crystal; symmetry; functional; modulus of elasticity in shear [GPa]; Young's modulus (Y) [GPa]
SrGe2; Pnma; r²SCAN+rVV10; 24; 60
NaNb3O8; Ibam; r²SCAN; 53; 145
Cs2AgNbSe4; Fddd; r²SCAN; 7; 18
Sc3GaO6; Cmc2_1; r²SCAN; 74; 194
Ba5Nb2O9(O2); C2/c; r²SCAN+rVV10; 42; 109
arsenopyrite-type RuSbTe; P2_1/c; r²SCAN; 78; 191
B19 MoPt; -; r²SCAN; 150; 385
V3MoO6; R3; r²SCAN+U+rVV10; 60; 166
Bi4TeSe2; R-3m; r²SCAN+D4; 19; 49
Ge7Si25; P1; r²SCAN; 66; 160
Sr2AgAl3; Cm; r²SCAN; 27; 67
Cu2BeGeTe4; I-4; r²SCAN; 31; 79